Calculated properties

r2SCAN+rVV10//rev-vdW-DF2 run on AlH(CH₃)I adsorbed on η2-CuAl(001) terminated by Al and Cu (axes b < c < a) (remark: the same calculation in rev-vdW-DF2 missed its lab check on binding energies) finished: free energy of adsorption with harmonic vibrational contributions at 200 °C and 10 Pa = -0.97 eV, free energy of adsorption with harmonic vibrational contributions at 300 °C and 10 Pa = -0.69 eV, free energy of adsorption with harmonic vibrational contributions at 400 °C and 10 Pa = -0.42 eV
RPBE//rev-vdW-DF2 run on Al[N(CH₃)₂]3 adsorbate on the Al-terminated NiAl(100) slab (remark: the same calculation in rev-vdW-DF2 missed its lab check on binding energies) finished: free energy of adsorption with harmonic vibrational contributions at 200 °C and 10 Pa = -0.21 eV, free energy of adsorption with harmonic vibrational contributions at 300 °C and 10 Pa = 0.09 eV, free energy of adsorption with harmonic vibrational contributions at 400 °C and 10 Pa = 0.40 eV
r2SCAN+rVV10//rev-vdW-DF2 run on CH₃N(CH₃)CH₂CHCH₂ surface species on a Ni₂Al₃(101̄1) slab with aluminum termination (remark: the same calculation in rev-vdW-DF2 missed its lab check on binding energies) finished: free energy of adsorption with harmonic vibrational contributions at 200 °C and 10 Pa = -1.27 eV, free energy of adsorption with harmonic vibrational contributions at 300 °C and 10 Pa = -0.95 eV, free energy of adsorption with harmonic vibrational contributions at 400 °C and 10 Pa = -0.64 eV
optB88-vdW//rev-vdW-DF2 run on Ni(PF₃)₄* on Ni/Si-terminated NiSi(111) (remark: the same calculation in rev-vdW-DF2 missed its lab check on binding energies) finished: free energy of adsorption with harmonic vibrational contributions at 200 °C and 10 Pa = 0.58 eV